Calculated properties

## low-density amorphous InGaZnO4 (5.24 g/cm³), O atom (of a hydroxyl; neighbours Zn at 1.99 Å (which has 4 O), In at 2.19 Å (4 O); H at 0.968 Å; 0.97 Å from the defect) at interstitial H (charge -1; as a hydroxyl; nearest metals In at 2.6 Å, Zn at 2.6 Å, Ga at 3.0 Å, Ga at 3.0 Å and Ga at 3.1 Å)
DFT (r2SCAN) results
remark: not checked against measurements; a learned potential made the glass; metals trap two of the electrons, and in HSE06 such forms are almost never as stable as charge +1; without the cell's charged background, about 0.2 eV higher per unit of positive charge; with the core hole its sign may differ
O 1s binding energy shift in the initial-state approximation, relative to the O mean in the pristine film: 0.28 eV
initial-state oxygen 1s core-electron binding energy minus that of the same atom without the defect: 0.75 eV

## mixed H/F-terminated Si(111), made from the one-H-per-top-Si-atom surface by replacing 0.9 H per nm² with F, reaction H(surface) + HF(g) → F(surface) + H2(g), 1.15 nm² cell
rev-vdW-DF2//r²SCAN+rVV10 results
remark: r2SCAN+rVV10 missed its lab check on metals
mean differential reaction energy over the range from zero to this coverage: -0.98 eV

## B2H6 adsorbed on α-cristobalite SiO2(101) with 2.4 OSiMe3 and 2.4 OH per nm², coverage 0.61 per nm², intact
r²SCAN+rVV10 results
remark: one of several forms of this termination
deformation energy of the surface: 0.02 eV
adsorbate contribution to the deformation energy: 0.00 eV
interaction energy between the deformed adsorbate and the deformed surface: -0.34 eV
non-local dispersion part of the adsorption energy: -0.23 eV

## monoclinic HfO2 [P21/c, no. 14], O–O complex (O_i–O_i), in its lowest form at each charge
DD-r²SCAN results
remark: the supercell may bias an open shell's anisotropy; not checked against measurements
minimum eigenvalue of the elastic dipole tensor P(q = +1), electron chemical potential at the VBM (positive for a defect that expands the host): 6.5 eV
intermediate principal value of the elastic dipole tensor (positive = expansive) for charge state +1, Fermi level at the VBM: 14.6 eV
largest elastic dipole eigenvalue at charge +1, Fermi energy at the valence-band maximum (positive if the lattice expands): 16.5 eV

## amorphous In-Ga-Zn oxide (In:Ga:Zn = 1:3:2), In atom (bonded to 6 O; 3.07 Å from the defect) at interstitial H (charge -1; as a hydroxyl; nearest metals Zn at 2.4 Å, Zn at 2.5 Å, Ga at 2.5 Å, Zn at 2.8 Å and In at 3.1 Å)
DFT (r2SCAN) results
remark: such values missed their lab check, which had only other elements; a learned potential made the glass; metals trap two of the electrons, and in HSE06 such forms are almost never as stable as charge +1; includes a lasting rearrangement of the glass
¹¹⁵In NQCC (C_Q): 108 MHz
asymmetry ηQ of the quadrupole coupling tensor: 0.54

## C2H2(a) → CHC(a) + H(a) on the Mo(111) facet
RPBE//rev-vdW-DF2 results
remark: not checked against measurements
ΔrE for separately adsorbed species: -0.34 eV

## AlN(0001) with co-adsorbed H on surrounding sites, reaction SiH4(g) + NH2* → NH(SiH3)* + H2(g) (exchange with a surface group; the molecule's Si atom gives one of its own H atoms to the leaving group, and takes the surface's) at a surface Al atom, H on three top atoms in four, a neighbouring Al bears H, 1.00 nm² cell
RPBE//r²SCAN+rVV10 results
remark: not checked against measurements; the surface rearranged as it relaxed
ΔE_rxn from the separated reactants to the separated products: 0.04 eV

## Cu_Ti in a-Ti47N33O20, mean over sites
RPBE on r²SCAN geometries results
remark: not checked against measurements; a learned potential made the glass; only 2 sites gave a value; sites were chosen for an easy hop of the host's atom
binding energy to a neighboring Ti vacancy (positive = attractive): 0.12 eV

## clean Ru(0001), reaction HfCp(NMe2)3 → Hf(C5H5)(NMe2)2* + NMe2* (HfCp(NMe2)3 = (cyclopentadienyl)tris(dimethylamido)hafnium) at a full inhibitor layer of methanesulfonic acid (bound by MeSO3H → CH3SO3* + ½ H2; 5.7 per nm²), less one molecule per cell,, 1.57 nm² cell
optB88-vdW//r²SCAN+rVV10 results
remark: not checked against measurements; a structure isn't fully relaxed; from a constrained structure, not a true saddle; the inhibitors move aside, over an unknown barrier
TS energy relative to separated reactants: 2.82 eV
reaction barrier from the adsorbed state: 3.69 eV
shift of the transition-state energy by the inhibitor, inhibited less uninhibited surface, each at its best site: 4.52 eV

## bare TiN(100) slab, reaction MoCl5 → MoCl4* + Cl* at a full inhibitor layer of 1,2,4-triazole (bound by triazole → C2H2N3* + ½ H2; 5.6 per nm²), less one molecule per cell,, 1.78 nm² cell
r²SCAN+rVV10 results
remark: not checked against measurements
reaction energy from the separated reactants to the adsorbed products: -2.91 eV

## a-Ga2O3, Ga atom (bonded to 5 O; 3.44 Å from the defect) at an O vacancy holding two H (charge 0; as two H on metals; the missing O was bonded to 3 Ga; nearest metals Ga at 1.8 Å, Ga at 1.8 Å, Ga at 2.5 Å, Ga at 3.1 Å and Ga at 3.5 Å)
LAK on r²SCAN geometries results
remark: such values missed their lab check; a learned potential made the glass
⁷¹Ga quadrupole coupling C_Q (eQV_zz/h): 14.0 MHz

## the gas-phase ligand exchange Ir(CH2CHCHCH2)Cp + AlH3 → IrH(CH2CHCHCH2) + AlH2Cp
CCSD(T)//ωB97X-D3(BJ) results
remark: not checked against measurements
ΔHr(T = 298 K): 184.5 kJ/mol

## aluminum oxide Al2O3 [R-3c, no. 167], corundum-type structure, in shear on (11-20) along [1-100], other stresses relaxed
DFT (r2SCAN) results
remark: this method missed its lab check; in r2SCAN an instability sets in before the peak
ideal shear strength (first maximum of the true stress): 20.5 GPa
theoretical shear strength normalised by the shear modulus: 0.122

## Ga dangling bond (backed by three N) with added H near the interface of Al2O3 on Al0.25Ga0.75N(0001), 0.8 Å into the Al0.25Ga0.75N from interface 1, the Ga face, (0001), of Al0.25Ga0.75N against Al2O3
hybrid DFT (HSE06) results
remark: one site in one model; a lower structure may be missing; the passivant doesn't stay bonded at the defect; the defect moves or rebonds away from this site; not checked against measurements
energy required to remove the H atom to a free neutral atom at fixed defect charge +1: 0.98 eV
energy cost of removing the bound H as a free atom with the Fermi energy at the valence band edge Ev of Al0.25Ga0.75N: 3.26 eV